crystal & space group & theory & remark & result \\
\hline
TlAgCd2Se2S2 & Fmm2 & r2SCAN & - & volume 27 Å³ per atom \\
B2SiTi2 & P6_3/mmc & r2SCAN & - & volume 11 Å³ per atom \\
N8Sr2Zr5(20-1) slab & Cm & r2SCAN & may be polar & surface energy 1.0 J/m² \\
As2CsCu3O8Rb2(11-20) slab & R-3m & r2SCAN & - & surface energy 0.4 J/m² \\
N5NbTi4 & C2/m & r2SCAN & - & net moment 0.0 μB per atom \\
Co2Ir & P-3m1 & r2SCAN & - & shear modulus 91 GPa; Young's modulus 245 GPa \\
Ga2Ge2MoTi & P1 & r2SCAN & - & volume 15 Å³ per atom \\
CeTh3O8 & R-3m & r2SCAN & - & bulk modulus 197 GPa \\